Compound	Symmetry	Case	Functional	Remark	Result
IrAl	Pm-3m, no. 221	Mn substituting for Al at the (110) antiphase boundary, with a shift of 1/2[1-11], after sliding sideways from the ideal structure	r²SCAN	-	Bader charge of Mn at the site nearest the fault plane 0.90 e; dNN(Mn), site closest to fault plane 2.57 angstrom; Bader charge on Mn in the bulk-like region far from the fault 0.96 e; distance between Mn and its closest neighboring atom, far from the fault 2.626 angstrom; relaxation volume far from the fault 1.1 Å^3
trimolybdenum silicide	Pm-3n, no. 223	manganese on the molybdenum site	r²SCAN	-	partial charge on manganese from Bader analysis 0.39 e; local magnetic moment on Mn 2.75 μ_B; relaxation volume ΔV_rel -2.3 Å^3; nearest Mn–Mo separation 2.43 angstrom; nearest Mn–Si separation 2.69 angstrom
hafnium diboride	P6/mmm, no. 191	manganese on the hafnium site	r²SCAN	-	partial charge on manganese from Bader analysis 1.02 e; local magnetic moment on Mn 3.69 μ_B; relaxation volume ΔV_rel -2.3 Å^3; nearest Mn–B separation 2.49 angstrom; nearest Mn–Hf separation 3.12 angstrom
Ta5N6	P6_3/mcm, no. 193	manganese on the tantalum site, the lowest of the inequivalent sites	r²SCAN	a structure wasn't relaxed in its final electronic state	partial charge on manganese from Bader analysis 1.40 e; local magnetic moment on Mn 4.05 μ_B; relaxation volume ΔV_rel -0.3 Å^3; nearest Mn–N separation 2.16 angstrom
tantalum nitride	P-6m2, no. 187	(10-10) cleavage through a layer of substitutional Mn on Ta sites, WC-type structure, 2.95 Mn per nm² or 1 per 4 primitive cells of the plane, neutral cell, cut between atomic planes 1.70 Å apart, with N outermost on one side and Ta on the other, with Mn in the crystal before cleaving	r²SCAN	r2SCAN probably overstates the clean faces' magnetism	partial charge on manganese from Bader analysis 0.91 e; nearest Mn–N separation 2.274 angstrom; local magnetic moment on Mn 3.32 μ_B; length increase ΔL perpendicular to the sheet -0.02 angstrom
Ti3SiC2	P63/mmc	Mn migration by the interstitial mechanism	r²SCAN	-	Bader charge on Mn at the saddle point -0.29 e; μ(Mn) at the transition state 3.18 μ_B; transition-state relaxation volume 12.8 Å^3; d_min(Mn-Si) at the TS 2.30 angstrom; d_min(Mn-Ti) at the TS 2.68 angstrom